Computed values

| crystal | space group | case | theory | remark | result |
|---|---|---|---|---|---|
| alpha-Al2O3 | R-3c | vanadium (V, which isn't a vacancy) on Al's site, net spin 2 μB at charge 0 and 3 μB at charge -1 | DD-r²SCAN | such barriers missed their lab check, and real ones can be far lower | classical barrier to electron trapping by the defect in charge state 0, from configuration-coordinate curves 1.90 eV; non-radiative electron-capture barrier by Marcus theory, starting from charge state 0 1.85 eV |
| OH-terminated α-cristobalite SiO2(101), 4.9 single SiOH/nm² | - | reaction O-Co(C5H5)* + HCOOH → O-Co(O2CH)* + CpH (co-reactant's ligand exchange; following O-H* + CoCp2 → O-Co(C5H5)* + CpH; the grafted Co is bonded to one O and one OH of the surface), slab model with a 1.63 nm² lateral cell | r²SCAN+rVV10 | the reference surface isn't in its lowest form | R(H-C) in the transition-state geometry, new bond 1.32 Å; R(Co-O) in the transition-state geometry, new bond 1.94 Å; transition-state interatomic distance of the O–H bond broken in the reaction 1.33 Å; length of the shortest of 5 scissile Co–C bonds in the TS geometry 2.16 Å; TS bond length r(Co–C), longest of 5 bonds broken in the reaction 2.48 Å; lower limit of the transition-state imaginary frequency 928 cm^-1 |
| clean Cu(100) surface | - | surface Cu atom (bonded to H and 8 Cu, and to Si of the adsorbate; 0.1 Å above the adsorbate-free surface's top heavy atom; one of 4 alike) beside reacted Si2H6 (split into 2 × SiH3 (on Cu)), at a coverage of 0.99/nm² | r²SCAN ΔSCF on r²SCAN+rVV10 geometries | its lab check passed, but had no case like this; other products may be lower | binding energy of the Cu 2p3/2 photoemission line (zero at the Fermi level, calibrated using one measured line) 933.02 eV; ΔE_B(Cu 2p3/2) relative to the substrate line 0.22 eV; initial-state term of ΔE_B(Cu 2p3/2) relative to the substrate line 0.16 eV; final-state relaxation term in BE(Cu 2p3/2) − BE(substrate Cu 2p3/2) 0.06 eV |
| near-interfacial germanium vacancy in a SiO2/Si0.5Ge0.5 heterostructure ((001) orientation, Si0.5Ge0.5 strained to match Si) | - | z = 2.1 Å into Si0.5Ge0.5, with z = 0 at interface 1, site surrounded by 2 Ge and 2 Si nearest neighbours | HISS | one site in one model; the defect moves or rebonds away from this site; includes a wider rearrangement of the stack; the carrier is trapped on other atoms nearby; its rebonding leaves an atom further out short of a bond; the same calculation in HSE06 missed its lab check | U_eff = E(q+1) + E(q−1) − 2E(q) at q = -1 0.18 eV |